Calculated properties

polar orthorhombic (Pca21) HfO2 with Li on 6.25% of the cation sites and compensating vacancies on 4.69% of the O sites, stress-free, one quasi-random Hf30Li2O61 cell, single domain, axis 1 the long one and 3 along the polarization as counted from fluorite | r2SCAN+rVV10 (remark: not checked against measurements) | C44 71 GPa | C55 62 GPa | C66 85 GPa
SiH$_3$CH$_3$(a) → SiH$_2$CH$_3$(a) + H(a) on Si-terminated t-MoSi$_2$(112) predosed to a coverage of 12.1 O atoms/nm², 1.24 nm² surface supercell | harmonic transition-state theory on rev-vdW-DF2 (remark: this method missed its lab check on clean surfaces' barriers; the layer has a lower arrangement that the search missed; the surface itself rearranges; may include a further rebuilding of the surface) | log10 of the reactive sticking probability at 300 °C, assuming no blocking by the layer -9.8
the aqueous cleavage of the Si-Si bond of SiH(OSiH3)2-SiH3 (a cluster model of silicon's native oxide) by water (helped by NH3), 3 further explicit waters, etchant at 1 mol/L, associative path | PBE0-D3(BJ)/SMD//B3LYP-D4 (remark: this method missed its lab check; the change with temperature is unreliable) | log10 of the per-bond transition state theory rate in s⁻¹ at 80 °C in 1 M etchant 3.7
Al-O cleavage reaction in the wet etch of Al silicate by aqueous OH⁻ (model cluster Al(OH)$_2$(H$_2$O)-OSi(OH)$_3$), 1 M etchant, +3 explicit H2O, hydrolytic cleavage | ωB97M-V/SMD//B3LYP-D4 (remark: this method missed its lab check; the metal has fewer neighbors than in many solids, so may react far more easily than its film; the metal may hold too few waters; ωB97M-V's barriers on metals are below measured ones; forms with a further bridge, which can be much lower, were left out) | contribution of the gas-phase electronic energy to Δ‡G at T = 25 °C 70.6 kJ/mol | solvation part of ΔG$_{act}$ (continuum model, T = 25 °C) -14.5 kJ/mol | ZPE part of the Gibbs barrier (25 °C) -5.4 kJ/mol | thermal enthalpy contribution to ΔG‡ at 25 °C -1.3 kJ/mol | entropic contribution (−TΔS‡) to the Gibbs free energy of activation at 25 °C 2.9 kJ/mol
a free-standing (110) film of 8 cation layers cut from cubic (Fm-3m) ZrO2, with 3 H2O taken up on each face per 36 Å² cell | r2SCAN+rVV10 (remark: not checked against measurements; the film left that phase as it relaxed, and what it became depends on the search; some molecules are loosely bound and turn easily; sensitive to the arrangement of H) | cation layer 1 effective coordination number (layers numbered from the higher-vacuum-level side) 6.1 | cation layer 2 effective coordination number (layers numbered from the higher-vacuum-level side) 6.5 | cation layer 3 effective coordination number (layers numbered from the higher-vacuum-level side) 6.7 | cation layer 4 effective coordination number (layers numbered from the higher-vacuum-level side) 6.7 | cation layer 5 effective coordination number (layers numbered from the higher-vacuum-level side) 6.7 | cation layer 6 effective coordination number (layers numbered from the higher-vacuum-level side) 6.7
oxygen interstitial near the heterointerface of an amorphous Al$_2$O$_3$ film on amorphous SiO$_2$, host a-Al$_2$O$_3$, depth from interface 1: 2.0 Å, bonded neighbors: 3 Al at q = +2, 4 Al at q = -2 | TASK (remark: one site in one model; includes a wider rearrangement of the stack; the defect moves or rebonds away from this site; not converged with the cell's size; an unsure charge correction; the same calculation in HSE06 missed its lab check) | Hubbard U of the defect level, U_eff, with q = -1 as the middle charge state -0.82 eV
F_O in a-Ga$_2$O$_3$, mean over 5 sites with 3 Ga around the defect's anion | DFT-HSE06 (remark: a learned potential made the glass; not checked against measurements; a lower hop is often missed; one hop doesn't show how mobile it is) | lowest single-hop migration barrier of F, charge +1 1.02 eV
rutile GeO2 (P42/mnm), Cr on Ge's site, charge +1, spin 1/2, about D2h symmetry, nucleus: Ge with 6 O at 1.87 to 1.96 Å, 3.46 Å from the atom with the most spin, mean of 4 alike | DD-PBE0 on HSE06 geometries (remark: the sign means little, as η is near 1) | ⁷³Ge quadrupolar coupling constant -21.0 MHz
bare Co(0001) surface, ordered monolayer of the carboxylic acid C19H38O2 (R-COOH → RCOO* + ½ H2, R = octadecyl), molecular coverage 5.44 nm⁻², 2 per periodic cell | BEEF-vdW on rev-vdW-DF2 geometries (remark: not checked against measurements) | per-molecule reaction energy ΔE$_r$ (from the uncoated surface and gaseous reactant, ΔE$_r$ < 0 favorable) -1.70 eV | work function of the surface without the monolayer 5.14 eV
perovskite-phase KNbO$_3$, (110) layer biaxially strained by 0%, R3m space group | HSE06 on r2SCAN+rVV10 geometries (remark: not checked against measurements; one mode may be slightly unstable) | calculated band gap 3.57 eV
amorphous In-Zn-O with In:Zn = 5:1, In atom (with a share of the trapped electrons; neighbours O at 2.16, 2.26, 2.28 and 2.29 Å; nearest metal In at 2.86 Å; 1.73 Å from the defect) at an O vacancy with one H 2.1 Å away (charge -1; as H on metal; the missing O was bonded to 3 In; the metals nearest to the vacant site are In at 1.7 Å, In at 1.8 Å, In at 2.2 Å, In at 3.6 Å and In at 3.9 Å) | DFT-r2SCAN (remark: a learned potential made the glass; the structure isn't a minimum in HSE06; metals trap two of the electrons, and in HSE06 such forms are almost never as stable as charge +1) | increase in s-electron count within the atomic sphere relative to the same atom without the defect 0.13
breaking of the Si–O bond by an aqueous H$_2$F$_3$⁻ ion in a Si(NH$_2$)(OH)$_2$-OSiH$_3$ cluster representing silicon oxynitride, 3 extra explicit H2O, [etchant] = 1 M, associative pathway | ωB97M-V/C-PCM//B3LYP-D4 (remark: this method missed its lab check) | ΔG(INT3, adduct) vs. separated reactants at 25 °C -15.9 kJ/mol | free energy of the Si–O bond-breaking transition state TS4 relative to the isolated reactants at 25 °C 2.6 kJ/mol | ΔG of the product complex vs. separated reactants (25 °C) -29.4 kJ/mol
Cl-covered Ge(001)-2×1, neutral Bi atom on Ge's site, 1.28 nm² cell | HSE06-D3(BJ)//r2SCAN+rVV10 (remark: r2SCAN+rVV10 missed its lab check; its electronic state is in doubt) | energy change on moving the atom from the ninth to the fourth layer, between dimer rows -0.19 eV
wurtzite aluminum nitride, antimony-on-nitrogen substitution (Sb$_\text{N}$), total magnetic moment 1 μB for q = +5 and 0 μB for q = +4, metastable configuration at q = +4 | DFT-HSE06 (remark: one charge is never the lowest (negative U); the spin is unsure; an unsure charge correction) | mass-weighted lattice relaxation ΔQ between the +5 and +4 charge states 6.58 amu^½ Å | largest atomic displacement between the +5 and +4 charge states 0.59 Å
bare (100) face of TiN, surface Ti atom (bonded to H and 5 N; 0.1 Å above the adsorbate-free surface's top heavy atom) beside reacted HI (split into I (on Ti) and H (on Ti)), coverage 0.86 × 10¹⁴ cm⁻² | RPBE ΔSCF on r2SCAN+rVV10 geometries (remark: its lab check passed, but had no case like this; other products may be lower) | XPS chemical shift of Ti 2p3/2 from the substrate component 0.18 eV
a shorted capacitor of tetragonal (P4mm) PbTiO3 (001) between Rh(001) electrodes, 16 cation planes thick, ending in TiO2 below and PbO above, fcc Rh strained to fit the film, abrupt single-domain model, polarized toward the top interface | r2SCAN+rVV10 (remark: not checked against measurements) | out-of-plane electric field in the film (negative when opposite to the polarization) 0.0 MV/cm